{"compound": "CsTlMnCl4", "space_group": "No. 11", "method": "r2SCAN+U+rVV10", "a-axis electron effective mass [m_e]": 0.57, "me* along b [m_e]": 0.60, "conduction-band effective mass normal to the (001) plane [m_e]": 11}
{"compound": "KVO2(SO4)·H2O", "space_group": "No. 19", "method": "r²SCAN", "a-axis electron effective mass [m_e]": 1.2}
{"compound": "BiScO3", "space_group": "No. 62", "method": "r²SCAN", "a-axis electron effective mass [m_e]": 0.48, "me* along b [m_e]": 0.63, "effective electron mass in the c direction [m_e]": 1.1}
{"compound": "Sr3NpO6", "space_group": "No. 148", "method": "r²SCAN", "effective mass of conduction electrons within the a–b plane [m_e]": 48}
{"compound": "Li2MnRuO6", "space_group": "No. 5", "method": "r2SCAN+U", "a-axis electron effective mass [m_e]": 2.0, "me* along b [m_e]": 4.8}
{"compound": "Na2SnTeO6", "space_group": "No. 163", "method": "r²SCAN", "effective mass of conduction electrons within the a–b plane [m_e]": 0.39, "effective electron mass in the c direction [m_e]": 0.56}
{"compound": "In2PoSe2", "space_group": "No. 109", "method": "r2SCAN+rVV10", "effective mass of conduction electrons within the a–b plane [m_e]": 0.17, "effective electron mass in the c direction [m_e]": 0.18}
{"compound": "Tl3PaTe4", "space_group": "No. 65", "method": "r2SCAN+rVV10", "a-axis electron effective mass [m_e]": 4.1, "effective electron mass in the c direction [m_e]": 5.0, "me* along b [m_e]": 25}
{"compound": "MgGa2Te2Se2", "space_group": "C2", "method": "r2SCAN+rVV10", "electron effective mass at 7° from the a axis [m_e]": 0.27, "electron effective mass at 7° from c* [m_e]": 0.33, "me* along b [m_e]": 0.34}
{"compound": "CaGeSe2", "space_group": "No. 31", "method": "r2SCAN+rVV10", "effective electron mass in the c direction [m_e]": 0.20, "a-axis electron effective mass [m_e]": 0.31, "me* along b [m_e]": 24}
{"compound": "NiCo4VS8", "space_group": "R3m", "method": "r²SCAN", "effective mass of conduction electrons within the a–b plane [m_e]": 1.2, "effective electron mass in the c direction [m_e]": 0.76}
{"compound": "RbKAuAs", "space_group": "No. 40", "method": "r2SCAN+rVV10", "a-axis electron effective mass [m_e]": 0.17, "effective electron mass in the c direction [m_e]": 0.62, "me* along b [m_e]": 1.0}
{"compound": "Sb2Se2S", "space_group": "No. 166", "method": "r2SCAN+rVV10", "effective mass of conduction electrons within the a–b plane [m_e]": 0.15, "effective electron mass in the c direction [m_e]": 0.15}
{"compound": "Sr2NiRhO6", "space_group": "No. 14", "method": "r2SCAN+U", "electron effective mass at 4° from the a axis [m_e]": 1.9, "electron effective mass at 4° from c* [m_e]": 2.9}
{"compound": "Nd4Si2O7Se3", "space_group": "No. 141", "method": "r²SCAN", "effective mass of conduction electrons within the a–b plane [m_e]": 3.2, "effective electron mass in the c direction [m_e]": 0.99}
{"compound": "Li5GaS4", "space_group": "No. 11", "method": "r²SCAN", "me* along b [m_e]": 0.33, "effective electron mass in the c direction [m_e]": 0.58, "a-axis electron effective mass [m_e]": 1.4}
{"compound": "IrPSe", "space_group": "No. 31", "method": "r²SCAN", "effective electron mass in the c direction [m_e]": 0.45, "me* along b [m_e]": 0.65, "a-axis electron effective mass [m_e]": 0.78}
{"compound": "RbF2", "space_group": "No. 139", "method": "r²SCAN", "effective mass of conduction electrons within the a–b plane [m_e]": 22, "effective electron mass in the c direction [m_e]": 6.9}
{"compound": "Na2LaBiS4", "space_group": "P2/m", "method": "r2SCAN+rVV10", "me* along b [m_e]": 0.21, "electron effective mass me* at 2° from c [m_e]": 0.61, "effective mass of conduction electrons along a direction inclined 2° to the reciprocal lattice vector a* [m_e]": 2.3}
{"compound": "Rb3Tl3HgF8", "space_group": "No. 166", "method": "r²SCAN", "effective mass of conduction electrons within the a–b plane [m_e]": 0.94, "effective electron mass in the c direction [m_e]": 0.62}
{"compound": "TlFeNpO6", "space_group": "No. 163", "method": "r²SCAN", "effective mass of conduction electrons within the a–b plane [m_e]": 1.5, "effective electron mass in the c direction [m_e]": 1.4}
{"compound": "BaAg2PbCl6", "space_group": "No. 146", "method": "r2SCAN+rVV10", "effective mass of conduction electrons within the a–b plane [m_e]": 1.0, "effective electron mass in the c direction [m_e]": 1.0}
{"compound": "Cs4PoO4", "space_group": "No. 2", "method": "r2SCAN+rVV10", "electron effective mass at 16° from c* [m_e]": 2.7, "electron effective mass at 12° from the a axis [m_e]": 3.2, "conduction-band effective mass 5° off the ac-plane normal [m_e]": 13}
{"compound": "K2(SH)I", "space_group": "No. 11", "method": "r2SCAN+rVV10", "effective electron mass at 6° to the [10−1] direction [m_e]": 0.37, "me* along b [m_e]": 0.38, "effective electron mass at 11° to the [101] direction [m_e]": 0.39}